Formula	Symmetry	Functional	Result
potassium gold tin sulfide (K2Au2SnS4)	C222	r²SCAN	total magnetic moment per atom 0.00 μB per atom
ThMn12-type Fe12Y	I4/mmm	PBE	density ρ 7.57 g cm⁻³; decomposition energy (negative if stable) 21 meV atom⁻¹; atomisation energy per atom 4.86 eV per atom; Fermi-level density of states 1.02 per eV per atom
BiBrMgS2	C2/m	HSE06	calculated VBM–CBM gap 3.03 eV
LiNb2Te4	P-3m1	r2SCAN+D4	enthalpy of formation -0.68 eV per atom